DFT results

Compound  Space group  Case  Method  Remark  ω_max(Γ) [cm-1]
Ti₂Ni₄SnGa  P4/mmm  -  DFT-PBEsol  without LO-TO splitting  271
C4H8I4Sn  P-421c  at 3 GPa  CHGNet 0.3.0+D3(BJ) (machine-learned potential)  without LO-TO splitting  3039
ordered HgS₀.₂₅Te₀.₇₅  P3m1  -  DFT (r2SCAN)  without LO-TO splitting  237
V2In  Cmcm  -  PET-MAD-S 1.6 (machine-learned potential)  without LO-TO splitting  300
B₄P₃Bi  I4̄2m  -  GFN1-xTB (tight binding)  without LO-TO splitting  757
Sc₃Au₂Ga  P4/mmm  -  SevenNet-l3i5 (machine-learned potential)  without LO-TO splitting  212
LiTiRhPb  F-43m  -  optB88-vdW  without LO-TO splitting  363
Pt₅Ni₃  R3̄m  -  EAM (force field)  without LO-TO splitting  228